According to r2SCAN+rVV10, CrCl2 (chromium(II) chloride) (#136) has a magnetic moment of 0.00 Bohr magnetons per atom. According to r2SCAN with independent particles and r2SCAN's gap, GaAlSb2 (P3m1) (gap: own, wavelength: 589, thickness: 500) has a high-frequency dielectric constant ε_∞ in the independent-particle approximation of 12.38. According to evGW0 from r2SCAN, InTiTaO6 (P42) has an E_g^dir (evGW₀) of 4.44 eV. Measurements on BiSCl (Pnma) find a band gap of 1.89 eV (SbSI type). At the derived from HSE06 and from r2SCAN's bands fitted to HSE06's (with spin-orbit coupling) level, demicheleite-(Cl) (BiSCl) (Pnma) (temperature: 300, bands: hse06, carriers: electrons, doping: 19) shows a calculated band-gap energy (incl. SOC) of 1.91 eV. According to r²SCAN, rock-salt lutetium nitride has a magnetic moment of 0.00 Bohr magnetons per atom. At the HSE level, Na3NbSeS3 (#160) shows a calculated energy gap of 2.58 eV. According to GGA-PBEsol, Ti3CSb (#63) has a magnetic moment of 0.00 Bohr magnetons per atom. According to GGA-PBE, ThCoP (#109) has a volume per atom of 18.1 Å3/atom. According to r²SCAN, Sr2GeP4 (#122) has a mass per unit volume of 3.55 g/cm^3, a ΔE vs. competing phases of 47 meV atom⁻¹ and an energy of cohesion of 3.80 eV/atom. At the r²SCAN level, NaPdH (#187) shows a volume per atom of 13.4 Å3/atom. At the r2SCAN, from the Fermi surface level, ScZrInN (#186) shows a ⟨ħω_p⟩ of 3.65 eV. According to r²SCAN, B4P4N4Se3 (#143) has a heat of formation of -0.75 eV/atom. According to HSE, CsTaO3 (P4mm) has a heat of formation of -2.63 eV/atom. At the G0W0@r2SCAN (with r2SCAN's spin-orbit coupling added) level, LiScTe2 (#156) shows a minimum vertical band gap from one-shot GW with spin-orbit coupling of 2.36 eV and a smallest vertical gap minus band gap by single-shot GW including spin-orbit effects of 0.60 eV. According to r2SCAN+D4, DyOBr (#129) has a frequency of the softest optical mode at the Brillouin-zone center of 73 cm^-1, a highest optical phonon frequency for q → 0 including the nonanalytic term of 594 cm^-1 and a smallest eigenvalue of the total (electronic + ionic) static dielectric tensor of 5.65. According to HSE, BaSr2Sb2 (#164) has a calculated energy gap of 1.65 eV. At the GGA-PBEsol level, YTe2 (P4/nmm) shows a square-wire resistivity ρ (w = 8 nm, T = 300 K) of 45.0 μΩ-cm. At the GGA-PBE level, FePd2Cu (I4/mmm) shows a volume per atom of 13.8 Å3/atom. According to GGA-PBEsol, LiDyPb2 (#123) has a mass per unit volume of 9.90 g/cm^3 and a N(E_F) of 0.43 per eV per atom. At the r2SCAN+rVV10 level, RbPdBi (P213) shows a magnetic moment of 0.00 Bohr magnetons per atom. At the r²SCAN level, Pd2O3F2 (#12) (temperature: 300) shows a highest principal lattice thermal conductivity (LTC) at 300 K from an r2SCAN phonon BTE calculation of 66.31 W/m-K, a lattice thermal conductivity along the least conductive direction at 300 K (r2SCAN) of 7.29 W/m-K, a κ_L,max/κ_L,min (r2SCAN, 300 K) of 9.1, a directionally averaged lattice thermal conductivity κ_l at 300 K for a monoisotopic composition (Peierls–Boltzmann equation, r2SCAN) of 30.29 W/m-K, a mean relative phonon linewidth at 300 K (r2SCAN) of 0.5 % and a 4-phonon to total scattering rate ratio for heat-carrying modes (phonon BTE, r2SCAN, 300 K) of 9 %. At the phonons alone in r2SCAN, at 300 K level, BaAlSi (#187) shows an electronic mean free path ℓ at T = 300 K calculated with r²SCAN of 3.2 nm. According to r²SCAN, berlinite (aluminium phosphate) (#152) (remark: without LO-TO splitting) has a highest Γ-point phonon frequency of 1229 cm^-1. According to r2SCAN+rVV10, CdPbBi2 (#123) has a calculated energy gap of 0.00 eV.